Within r2SCAN meta-GGA, an O atom (bonded to 1 In, 1 Ga and 2 Zn; 2.79 Å from the defect) at interstitial H (charge +1; as a hydroxyl; nearest metals Zn at 2.3 Å, In at 2.5 Å, Zn at 2.8 Å, In at 2.9 Å and Zn at 3.1 Å) in a-InGaZnO4 (cooling rate 270 K/ps) (remark: not checked against measurements; a learned potential made the glass; without the cell's charged background, about 0.2 eV higher per unit of positive charge; with the core hole its sign may differ) is found to have an initial-state O 1s core-level shift (CLS) from the mean O binding energy in the defect-free film of 0.26 eV and an O 1s binding energy shift in the initial-state approximation, relative to the same atom without the defect of 0.10 eV.